{"compound": "gaseous GeMeBr2⁻", "system": "singlet, anion of: dibromo(methyl)germanium", "method": "ωB97X-D3(BJ)", "stockholder (Hirshfeld) charge on Ge [e]": 0.00, "Hirshfeld fragment charge of the CH3 ligand [e]": -0.24, "Hirshfeld charge on each Br atom [e]": -0.38}
{"compound": "gaseous Ge(NHMe)4", "system": "name: tetrakis(methylamino)germane", "method": "ωB97X-D3(BJ)", "stockholder (Hirshfeld) charge on Ge [e]": 0.53, "Hirshfeld charge on each methylamido ligand [e]": -0.13}
{"compound": "gaseous GeF3I⁺", "system": "doublet, cation of: trifluoroiodogermane", "method": "ωB97X-D3(BJ)", "stockholder (Hirshfeld) charge on Ge [e]": 0.76, "Hirshfeld charge on each F atom [e]": -0.14, "stockholder (Hirshfeld) charge on I [e]": 0.67, "Hirshfeld spin density on Ge": 0.02, "Hirshfeld atomic spin population of each F": 0.00, "Hirshfeld spin density on I": 0.97}
{"compound": "gaseous GeCl3(NCO)⁺", "system": "doublet, cation of: trichloro(isocyanato)germane", "method": "ωB97X-D3(BJ)", "stockholder (Hirshfeld) charge on Ge [e]": 0.54, "lowest Hirshfeld partial charge on any Cl atom [e]": 0.01, "maximum Cl partial atomic charge (Hirshfeld) [e]": 0.03, "Hirshfeld charge on the isocyanato ligand [e]": 0.39, "Hirshfeld spin density on Ge": 0.02, "minimum Hirshfeld spin population on any Cl atom": 0.00}
{"compound": "gaseous GeH2Cl2", "system": "name: dichlorogermane", "method": "ωB97X-D3(BJ)", "stockholder (Hirshfeld) charge on Ge [e]": 0.38, "Hirshfeld charge on each H atom [e]": -0.03, "Hirshfeld charge on each Cl atom [e]": -0.16}
{"compound": "gaseous GeCl3(OiPr)", "system": "name: trichloro(isopropoxy)germane", "method": "ωB97X-D3(BJ)", "stockholder (Hirshfeld) charge on Ge [e]": 0.48, "lowest Hirshfeld partial charge on any Cl atom [e]": -0.12, "maximum Cl partial atomic charge (Hirshfeld) [e]": -0.11, "q_Hirshfeld(OiPr) [e]": -0.12}
{"compound": "gaseous GeCl2(NH3)⁺", "system": "doublet, cation of: amminedichlorogermanium", "method": "ωB97X-D3(BJ)", "stockholder (Hirshfeld) charge on Ge [e]": 0.53, "Hirshfeld charge on each Cl atom [e]": -0.01, "Hirshfeld fragment charge of the coordinated ammonia molecule [e]": 0.50, "Hirshfeld spin density on Ge": 0.61, "Hirshfeld atomic spin population of each Cl": 0.15, "ammine ligand spin population (Hirshfeld)": 0.08}
{"compound": "gaseous GeMe(SiH3)⁺", "system": "doublet, cation of: methyl(silyl)germanium", "method": "ωB97X-D3(BJ)", "stockholder (Hirshfeld) charge on Ge [e]": 0.59, "Hirshfeld fragment charge of the CH3 ligand [e]": 0.10, "silyl group charge (Hirshfeld) [e]": 0.30, "Hirshfeld spin density on Ge": 0.69, "Hirshfeld spin population of the methyl group": 0.11, "Hirshfeld spin population (Nα − Nβ) of the SiH₃ moiety": 0.21}